Calculated properties

- SbNO (I212121), -4.5% uniaxial strain along [001]: r2SCANh calculated bandgap energy 2.37 eV